Simulation summary

## monoclinic SnC$_{3}$Si$_{8}$ (Cm, no. 8)
DFT (PBEsol) results
direction-averaged hole mass m$_{h}$ (harmonic mean): 0.319 m_e
Hill shear modulus: 86.41 GPa
E$_{Hill}$: 211.2 GPa
highest Γ-point phonon frequency of the simulation cell: 813.1 cm⁻¹
ΔE$_{mix}$ vs. Cm SnSi$_{2}$ and Cm CSi$_{2}$: -46.56 meV/atom
ν$_{VRH}$: 0.222

## ilmenite-type SnCaO$_{3}$
DFT (r2SCAN) results
remark: doubtful
direction-averaged hole mass m$_{h}$ (harmonic mean): 2.276 m_e